Calculated properties

H_i⁺ bonded to O at the 180° domain boundary on the (010) plane in polar Pca2₁ Hf0.5Zr0.5O2, DW with no tetragonal-mode reversal or polar-layer shift, alternating (001) cation planes, charge state +1, 4-coordinate O site at (0.25, 0.25, 0.25) of the nonpolar parent, 53 Å² of DW per defect, DW migration with O kept inside its cation tetrahedron; LDA on r²SCAN+rVV10 geometries (remark: not checked against measurements); barrier for the same area of wall without the defect: 0.080 eV
Mn substituting for Ti with an associated O vacancy at the (100) 180° domain wall in the tetragonal phase of PbTiO3, biaxially clamped to SrTiO3 along a and b, one defect of charge 0 per 65 Å² of wall, on sites (0.5, 0.5, 0.5) and (0.5, 0.5, 0) of the nonpolar prototype cell, wall translated as a flat plane; LDA on r²SCAN+rVV10 geometries (remark: not checked against measurements; may not be converged with the cell's length); barrier for the same area of wall without the defect: 0.360 eV
Ta impurity replacing Zr at the 180° DW on (010) in the polar o-phase (Pca2_1) of ZrO2, Pbca-like wall, tetragonal mode reversed, polar layers in registry, charge state +1, defect at (0, 0, 0) in the nonpolar parent cell, one defect per 54 Å² of wall, wall motion with O passing through the cation plane; r²SCAN+rVV10 (remark: not checked against measurements); barrier for the same area of wall without the defect: 0.656 eV
a vacancy of O at the 180° domain wall on (100) in polar orthorhombic (Pca21) Hf0.5Zr0.5O2, with the tetragonal pattern reversed and the polar layers in register, cations ordered in planes that alternate along c, charge +1, defect at (0.25, 0.75, 0.25) of the non-polar parent's cell, 3-fold O site, one defect per 51 Å² of wall, wall moving with oxygen crossing the cation plane; r²SCAN+rVV10 (remark: not checked against measurements); barrier for the same area of wall without the defect: 0.112 eV
K replacing Pb at the 180° (100) DW in tetragonal-phase PbTiO3, a and b fixed to the SrTiO3 lattice, q = -1, defect site (0, 0, 0) in the paraelectric reference cell, 65 Å² of wall per defect, wall kept planar as it moves; r²SCAN on r²SCAN+rVV10 geometries (remark: not checked against measurements); barrier for the same area of wall without the defect: 0.331 eV
Sn in place of Ti at the 180° domain wall on (100) in tetragonal BaTiO3, with a and b clamped to SrTiO3, charge 0, defect at (0.5, 0.5, 0.5) of the non-polar parent's cell, one defect per 65 Å² of wall, wall moving held flat; LDA on r²SCAN+rVV10 geometries (remark: not checked against measurements; may not be converged with the cell's length); barrier for the same area of wall without the defect: 0.350 eV
substitutional O on the N site at the 180° domain wall lying in the (11-20) plane of wurtzite AlN, armchair inversion domain boundary, defect charge state +1, one defect per 107 Å² of wall area, wall kept planar as it moves; r²SCAN on r²SCAN+rVV10 geometries (remark: not checked against measurements); barrier for the same area of wall without the defect: 2.048 eV
Gd in place of Hf at the head-to-tail 90° domain wall on (011) in polar orthorhombic (Pca21) HfO2, a twin that exchanges b and c, by the operation (a,c,b), charge -1, defect at (0.5, 0.5, 0) of the non-polar parent's cell, one defect per 74 Å² of wall, wall moving with oxygen staying in its cation tetrahedron; PBEsol on r²SCAN+rVV10 geometries (remark: not checked against measurements); barrier for the same area of wall without the defect: 0.079 eV
Nb impurity replacing Hf at the 180° DW on (010) in the polar o-phase (Pca2_1) of HfO2, tetragonal motif maintained across the boundary, polar layers not offset, defect with charge +1 at (0, 0, 0) in the paraelectric parent cell, 53 Å² of boundary per defect, boundary motion via O ions shifting inside their own cation tetrahedra; PBEsol on r²SCAN+rVV10 geometries (remark: not checked against measurements); barrier for the same area of wall without the defect: 0.234 eV
Al impurity replacing Hf at the 180° DW on (100) in the polar o-phase (Pca2_1) of Hf0.5Zr0.5O2, with the tetragonal pattern reversed and the polar layers in register, cations ordered in planes that alternate along c, charge -1, defect at (0, 0, 0) of the non-polar parent's cell, one defect per 51 Å² of wall, wall moving with oxygen crossing the cation plane; r²SCAN+rVV10 (remark: not checked against measurements); barrier for the same area of wall without the defect: 0.112 eV
La impurity replacing Zr at the 180° DW on (010) in the polar o-phase (Pca2_1) of ZrO2, Pbca-like wall, tetragonal mode reversed, polar layers in registry, charge state -1, defect at (0, 0, 0) in the nonpolar parent cell, one defect per 54 Å² of wall, wall motion with O passing through the cation plane; r²SCAN on r²SCAN+rVV10 geometries (remark: not checked against measurements); barrier for the same area of wall without the defect: 0.688 eV
substitutional Ca on the Al site at the 180° domain wall lying in the (11-20) plane of wurtzite AlN, armchair inversion domain boundary, defect charge state -1, one defect per 107 Å² of wall area, wall kept planar as it moves; r²SCAN on r²SCAN+rVV10 geometries (remark: not checked against measurements); barrier for the same area of wall without the defect: 2.048 eV
Ta replacing Ti at the 180° (100) DW in tetragonal-phase BaTiO3, a and b fixed to the SrTiO3 lattice, q = +1, defect site (0.5, 0.5, 0.5) in the paraelectric reference cell, 65 Å² of wall per defect, wall kept planar as it moves; r²SCAN+rVV10 (remark: not checked against measurements); barrier for the same area of wall without the defect: 0.296 eV
polar orthorhombic Pca2₁ Hf0.5Zr0.5O2 with La on an Hf site paired with a vacant O site at the 180° domain wall on (110), with the tetragonal pattern reversed and the polar layers in register, cations ordered in planes that alternate along c, charge +1, defect at (0, 0, 0) and (0.25, -0.25, 0.25) of the non-polar parent's cell, 3-fold O site, one defect per 74 Å² of wall, wall moving with oxygen crossing the cation plane; r²SCAN on r²SCAN+rVV10 geometries (remark: not checked against measurements; depends on the cell's width); barrier for the same area of wall without the defect: 0.262 eV
Sc_Al–V_N complex at the 180° (21-30) domain wall in wurtzite AlN, array of kinks spaced 2.5 cells apart on an IDB*, wall moves as the kinks move, defect of charge +1 with its members at (0.333, 0.667, 0) and (0.667, 0.333, 0) of the non-polar parent cell, wall area 82 Å²/defect; PBEsol on r²SCAN+rVV10 geometries (remark: not checked against measurements); barrier for the same area of wall without the defect: 0.940 eV
Y impurity replacing Hf at the 180° DW on (110) in the polar o-phase (Pca2_1) of HfO2, with the tetragonal pattern reversed and the polar layers in register, charge -1, defect at (0, 0, 0) of the non-polar parent's cell, one defect per 73 Å² of wall, wall moving with oxygen crossing the cation plane; r²SCAN+rVV10 (remark: not checked against measurements; depends on the cell's width); barrier for the same area of wall without the defect: 0.264 eV
Si in place of Al at the 180° domain wall on (10-10) in wurtzite AlN, the zigzag inversion boundary IDB*, charge +1, one defect per 185 Å² of wall, wall moving held flat; r²SCAN on r²SCAN+rVV10 geometries (remark: not checked against measurements); barrier for the same area of wall without the defect: 6.017 eV
substitutional La on the Zn site at the 180° domain wall lying in the (21-30) plane of wurtzite ZnO, IDB*, kink density 1 per 2.5 cells, wall displacement via kink migration, charge +1, wall coverage one defect per 89 Å²; HSE06 on r²SCAN+rVV10 geometries (remark: not checked against measurements); barrier for the same area of wall without the defect: 0.486 eV
Fe in place of Ti at the 180° domain wall on (100) in tetragonal BaTiO3, with a and b clamped to SrTiO3, charge -1, defect at (0.5, 0.5, 0.5) of the non-polar parent's cell, one defect per 65 Å² of wall, wall moving held flat; LDA on r²SCAN+rVV10 geometries (remark: not checked against measurements; may not be converged with the cell's length); barrier for the same area of wall without the defect: 0.350 eV
substitutional C on the N site at the 180° domain wall lying in the (10-10) plane of wurtzite AlN, IDB*-type inversion domain wall (zigzag), defect in the -1 charge state, areal defect density 1/93 Å⁻², flat-wall migration; r²SCAN+rVV10 (remark: not checked against measurements); barrier for the same area of wall without the defect: 3.109 eV
Zr impurity replacing Hf at the 180° DW on (100) in the polar o-phase (Pca2_1) of HfO2, tetragonal motif maintained across the boundary, polar layers not offset, defect with charge 0 at (0, 0, 0) in the paraelectric parent cell, 51 Å² of boundary per defect, boundary motion via O ions shifting inside their own cation tetrahedra; LDA on r²SCAN+rVV10 geometries (remark: not checked against measurements; depends on the cell's width); barrier for the same area of wall without the defect: 0.316 eV
substitutional H on the N site at the 180° domain wall lying in the (11-20) plane of wurtzite AlN, armchair inversion domain boundary, defect charge state +2, one defect per 107 Å² of wall area, wall kept planar as it moves; r²SCAN on r²SCAN+rVV10 geometries (remark: not checked against measurements); barrier for the same area of wall without the defect: 2.048 eV
Sc impurity replacing Zr at the 180° DW on (010) in the polar o-phase (Pca2_1) of ZrO2, tetragonal motif maintained across the boundary, polar layers not offset, defect with charge -1 at (0, 0, 0) in the paraelectric parent cell, 54 Å² of boundary per defect, boundary motion via O ions shifting inside their own cation tetrahedra; PBEsol on r²SCAN+rVV10 geometries (remark: not checked against measurements); barrier for the same area of wall without the defect: 0.098 eV
H_i⁺ bonded to O at the 180° domain boundary on the (010) plane in polar Pca2₁ HfO2, tetragonal mode preserved across the wall, polar layers in registry, charge state +1, defect at (0.25, 0.75, 0.25) in the nonpolar parent cell, 3-fold coordinated O site, one defect per 53 Å² of wall, wall motion with O remaining inside its cation tetrahedron; LDA on r²SCAN+rVV10 geometries (remark: not checked against measurements); barrier for the same area of wall without the defect: 0.191 eV